First-principles data

Within linear response in r2SCAN, NaAu₄In₂ (I4/mcm) is found to have an electron-phonon interaction constant λ of 0.60.